{"compound": "SmThN2Br", "space_group": "P3m1", "system": "temperature: 300", "method": "r2SCAN meta-GGA", "largest eigenvalue of κ_lat (r2SCAN, phonon BTE, T = 300 K) [W/m·K]": 11.50, "Tr(κ_L)/3 of the isotopically pure material at 300 K (BTE, r2SCAN functional) [W/m·K]": 8.61, "relative weight of four-phonon processes in the scattering of heat-conducting phonons at 300 K (r2SCAN Boltzmann transport) [%]": 12, "phonon mean-free-path at a normalised accumulated thermal conductivity of 0.5 at 300 K (Peierls–Boltzmann equation, r²SCAN) [nm]": 38.0}
{"compound": "Pb4ZrTi3O12", "space_group": "I4mm", "method": "HSE06 hybrid DFT", "formation energy from the elements [eV per atom]": -2.41}
{"compound": "NaC8", "space_group": "R3m", "method": "r2SCAN+rVV10", "minimum ħω_p over polarizations [eV]": 1.05, "flat-surface solar absorptance [%]": 45, "−ε′/ε″ (633 nm)": 6.87, "spectral reflectance at 633 nm [%]": 63}
{"compound": "MnNiGaGe2", "space_group": "P4/nmm", "method": "r2SCAN meta-GGA", "mass per unit volume [g cm⁻³]": 7.23, "energy above the lowest-energy combination of other phases [meV/atom]": 136, "cohesive energy E_c [eV per atom]": 3.81, "density of states at the Fermi energy [per eV per atom]": 0.36}
{"compound": "TbRhSi3", "space_group": "I4mm", "method": "PBEsol, quasi-harmonic to first order", "linear thermal expansivity α averaged from 300 K to 1000 K using the PBEsol functional [×10⁻⁶ K⁻¹]": 9.9, "direction-averaged linear CTE at 300 K from PBEsol [×10⁻⁶ K⁻¹]": 9.1, "mode-averaged Grüneisen parameter at 300 K calculated with the PBEsol functional": 1.60, "isochoric thermal pressure coefficient at 300 K calculated with the PBEsol functional [MPa/K]": 3.57}
{"compound": "Zr6MoPb2", "space_group": "P-62m", "method": "DFT (PBE)", "magnetic moment per atom [μB per atom]": 0.00}
{"compound": "spinel zinc rhodate", "method": "r2SCAN meta-GGA", "ε_elec from r2SCAN": 7.19}
{"compound": "tetragonal germanium monophosphide", "space_group": "I4mm", "method": "DFT (PBEsol)", "formation energy from the elements [eV per atom]": -0.02, "experiment": "GeP (C2/m): formation enthalpy -0.11 eV/atom (298.15 K)"}
{"compound": "ThCoBN", "space_group": "P4/nmm", "method": "isotropic Eliashberg theory in PBEsol", "isotropic Eliashberg T_c [K]": 0.0}
{"compound": "TlSmS2", "space_group": "R-3m", "method": "DD-RSH-CAM", "remark": "4f levels left out", "calculated E_g [eV]": 2.43}
{"compound": "HfSiTe4", "space_group": "C2/m", "method": "r2SCAN+rVV10", "formation energy from the elements [eV per atom]": -0.48}
{"compound": "KLiZnSe2", "space_group": "I-4m2", "method": "r2SCAN, of the electrons alone", "refractive index": 2.156}
{"compound": "mercury indium selenide", "space_group": "Pc", "method": "r2SCAN+rVV10", "DOS effective mass of electrons m_de [m_0]": 0.12, "effective electron mass m_n* in the direction of lowest mass [m_0]": 0.11, "electron effective mass in the heaviest direction [m_0]": 0.14, "interband spacing to the next-higher band at the electron band edge [eV]": 0.92, "hole density-of-states effective mass [m_0]": 1.41, "m_h* along the lightest direction [m_0]": 1.09}
{"compound": "ErZnGa", "space_group": "P6_3mc", "method": "r2SCAN meta-GGA", "formation energy from the elements [eV per atom]": -0.67}
{"compound": "Na2HgCd", "space_group": "Fm-3m", "method": "r2SCAN meta-GGA", "magnetic moment per atom [μB per atom]": 0.00}
{"compound": "BNH2", "space_group": "R3m", "method": "the Bethe-Salpeter equation (on r2SCAN's bands)", "BSE binding energy of the lowest singlet exciton [eV]": 0.427, "energy of the first bright exciton relative to the lowest singlet exciton [meV]": 330, "E(S_1) − E(T_1) [meV]": 30.2}